ScZn2 (P6_3/mmc) / optB88-vdW//rev-vdW-DF2 (remark: not checked against measurements) / Gf at 200 °C (harmonic phonon calculation): -0.339 eV/atom / Gf at 300 °C (harmonic phonon calculation): -0.336 eV/atom / Gf at 400 °C (harmonic phonon calculation): -0.332 eV/atom
Cu3Al (Pmmn) / rev-vdW-DF2 (remark: not checked against measurements) / Gf at 200 °C (harmonic phonon calculation): -0.187 eV/atom / Gf at 300 °C (harmonic phonon calculation): -0.187 eV/atom / Gf at 400 °C (harmonic phonon calculation): -0.186 eV/atom
RuZn3 (I4/mmm) / r²SCAN+rVV10//rev-vdW-DF2 (remark: not checked against measurements) / Gf at 200 °C (harmonic phonon calculation): -0.155 eV/atom / Gf at 300 °C (harmonic phonon calculation): -0.151 eV/atom / Gf at 400 °C (harmonic phonon calculation): -0.146 eV/atom
MoP4 (C2/c) / r²SCAN+rVV10//rev-vdW-DF2 (remark: not checked against measurements) / free energy of formation from the elements (solid Mo + black phosphorus) at 200 °C, harmonic approximation: -0.380 eV/atom / free energy of formation from the elements (solid Mo + black phosphorus) at 300 °C, harmonic approximation: -0.374 eV/atom / free energy of formation from the elements (solid Mo + black phosphorus) at 400 °C, harmonic approximation: -0.368 eV/atom
VF2 (P4_2/mnm) / optB88-vdW//rev-vdW-DF2 (remark: not checked against measurements; has imaginary modes; open d shells are described poorly without a U) / Gf at 200 °C vs. solid V and F2 gas at 1 bar (harmonic): -2.408 eV/atom / Gf at 300 °C vs. solid V and F2 gas at 1 bar (harmonic): -2.353 eV/atom / Gf at 400 °C vs. solid V and F2 gas at 1 bar (harmonic): -2.300 eV/atom
FeB-type HfSi / optB88-vdW//rev-vdW-DF2 (remark: not checked against measurements) / Gf at 200 °C (harmonic phonon calculation): -0.705 eV/atom / Gf at 300 °C (harmonic phonon calculation): -0.701 eV/atom / Gf at 400 °C (harmonic phonon calculation): -0.697 eV/atom
Ti3P-type Ta3Si / rev-vdW-DF2 (remark: not checked against measurements) / Gf at 200 °C (harmonic phonon calculation): -0.393 eV/atom / Gf at 300 °C (harmonic phonon calculation): -0.389 eV/atom / Gf at 400 °C (harmonic phonon calculation): -0.384 eV/atom
orthorhombic MoF6 / r²SCAN+rVV10//rev-vdW-DF2 (remark: not checked against measurements; has imaginary modes) / Gf at 200 °C vs. solid Mo and F2 gas at 1 bar (harmonic): -2.386 eV/atom / Gf at 300 °C vs. solid Mo and F2 gas at 1 bar (harmonic): -2.325 eV/atom / Gf at 400 °C vs. solid Mo and F2 gas at 1 bar (harmonic): -2.264 eV/atom
Ni3Si2 (Cmcm) / r²SCAN+rVV10//rev-vdW-DF2 (remark: not checked against measurements) / Gf at 200 °C (harmonic phonon calculation): -0.525 eV/atom / Gf at 300 °C (harmonic phonon calculation): -0.528 eV/atom / Gf at 400 °C (harmonic phonon calculation): -0.530 eV/atom
ScCl3 (R-3) / rev-vdW-DF2 (remark: not checked against measurements; has imaginary modes) / Gf at 200 °C vs. solid Sc and Cl2 gas at 1 bar (harmonic): -2.018 eV/atom / Gf at 300 °C vs. solid Sc and Cl2 gas at 1 bar (harmonic): -1.959 eV/atom / Gf at 400 °C vs. solid Sc and Cl2 gas at 1 bar (harmonic): -1.902 eV/atom
rhombohedral Al4C3 / rev-vdW-DF2 (remark: not checked against measurements) / Gf at 200 °C (harmonic phonon calculation): -0.166 eV/atom / Gf at 300 °C (harmonic phonon calculation): -0.161 eV/atom / Gf at 400 °C (harmonic phonon calculation): -0.156 eV/atom
Pd6P (P2_1/c) / r²SCAN+rVV10//rev-vdW-DF2 (remark: not checked against measurements; counts from a falsely ferromagnetic state of an element) / free energy of formation from the elements (solid Pd + black phosphorus) at 200 °C, harmonic approximation: -0.335 eV/atom / free energy of formation from the elements (solid Pd + black phosphorus) at 300 °C, harmonic approximation: -0.337 eV/atom / free energy of formation from the elements (solid Pd + black phosphorus) at 400 °C, harmonic approximation: -0.339 eV/atom
Nb2F5 (Im-3m) / optB88-vdW//rev-vdW-DF2 (remark: not checked against measurements; has imaginary modes; open d shells are described poorly without a U) / Gf at 200 °C vs. solid Nb and F2 gas at 1 bar (harmonic): -2.627 eV/atom / Gf at 300 °C vs. solid Nb and F2 gas at 1 bar (harmonic): -2.567 eV/atom / Gf at 400 °C vs. solid Nb and F2 gas at 1 bar (harmonic): -2.507 eV/atom
orthorhombic SiP / rev-vdW-DF2 (remark: not checked against measurements) / free energy of formation from the elements (solid Si + black phosphorus) at 200 °C, harmonic approximation: -0.145 eV/atom / free energy of formation from the elements (solid Si + black phosphorus) at 300 °C, harmonic approximation: -0.144 eV/atom / free energy of formation from the elements (solid Si + black phosphorus) at 400 °C, harmonic approximation: -0.144 eV/atom
Ta2B (I4/mcm) / RPBE//rev-vdW-DF2 (remark: not checked against measurements; has imaginary modes) / Gf at 200 °C (harmonic phonon calculation): -0.529 eV/atom / Gf at 300 °C (harmonic phonon calculation): -0.527 eV/atom / Gf at 400 °C (harmonic phonon calculation): -0.525 eV/atom
HfCl3 (P6_3/mcm) / RPBE//rev-vdW-DF2 (remark: not checked against measurements; has imaginary modes; open d shells are described poorly without a U) / Gf at 200 °C vs. solid Hf and Cl2 gas at 1 bar (harmonic): -1.310 eV/atom / Gf at 300 °C vs. solid Hf and Cl2 gas at 1 bar (harmonic): -1.253 eV/atom / Gf at 400 °C vs. solid Hf and Cl2 gas at 1 bar (harmonic): -1.197 eV/atom
Ta2O5 (C2/m) / RPBE//rev-vdW-DF2 (remark: not checked against measurements; has imaginary modes) / Gf at 200 °C vs. solid Ta and O2 gas at 1 bar (harmonic): -2.357 eV/atom / Gf at 300 °C vs. solid Ta and O2 gas at 1 bar (harmonic): -2.293 eV/atom / Gf at 400 °C vs. solid Ta and O2 gas at 1 bar (harmonic): -2.230 eV/atom
MoOF4 (P2_1/c) / r²SCAN+rVV10//rev-vdW-DF2 (remark: not checked against measurements; has imaginary modes) / ΔGf at 200 °C (harmonic phonons) relative to solid Mo, O2(g) at 1 bar and F2(g) at 1 bar: -2.309 eV/atom / ΔGf at 300 °C (harmonic phonons) relative to solid Mo, O2(g) at 1 bar and F2(g) at 1 bar: -2.246 eV/atom / ΔGf at 400 °C (harmonic phonons) relative to solid Mo, O2(g) at 1 bar and F2(g) at 1 bar: -2.184 eV/atom
Pd2B (Pnnm) / rev-vdW-DF2 (remark: not checked against measurements; counts from a falsely ferromagnetic state of an element) / Gf at 200 °C (harmonic phonon calculation): -0.282 eV/atom / Gf at 300 °C (harmonic phonon calculation): -0.286 eV/atom / Gf at 400 °C (harmonic phonon calculation): -0.290 eV/atom
Ru2Si (Pnma) / optB88-vdW//rev-vdW-DF2 (remark: not checked against measurements) / Gf at 200 °C (harmonic phonon calculation): -0.311 eV/atom / Gf at 300 °C (harmonic phonon calculation): -0.313 eV/atom / Gf at 400 °C (harmonic phonon calculation): -0.315 eV/atom
Zr2Si (I4/mcm) / optB88-vdW//rev-vdW-DF2 (remark: not checked against measurements) / Gf at 200 °C (harmonic phonon calculation): -0.709 eV/atom / Gf at 300 °C (harmonic phonon calculation): -0.704 eV/atom / Gf at 400 °C (harmonic phonon calculation): -0.699 eV/atom
Ti7Cl16 (Pnnm) / r²SCAN+rVV10//rev-vdW-DF2 (remark: not checked against measurements; open d shells are described poorly without a U; a lower electronic state may exist) / Gf at 200 °C vs. solid Ti and Cl2 gas at 1 bar (harmonic): -1.638 eV/atom / Gf at 300 °C vs. solid Ti and Cl2 gas at 1 bar (harmonic): -1.580 eV/atom / Gf at 400 °C vs. solid Ti and Cl2 gas at 1 bar (harmonic): -1.523 eV/atom
marcasite-type RuP2 / optB88-vdW//rev-vdW-DF2 (remark: not checked against measurements) / free energy of formation from the elements (solid Ru + black phosphorus) at 200 °C, harmonic approximation: -0.568 eV/atom / free energy of formation from the elements (solid Ru + black phosphorus) at 300 °C, harmonic approximation: -0.563 eV/atom / free energy of formation from the elements (solid Ru + black phosphorus) at 400 °C, harmonic approximation: -0.557 eV/atom
rock-salt ScN (Fm-3m) / rev-vdW-DF2 (remark: not checked against measurements) / Gf at 200 °C vs. solid Sc and N2 gas at 1 bar (harmonic): -1.867 eV/atom / Gf at 300 °C vs. solid Sc and N2 gas at 1 bar (harmonic): -1.817 eV/atom / Gf at 400 °C vs. solid Sc and N2 gas at 1 bar (harmonic): -1.767 eV/atom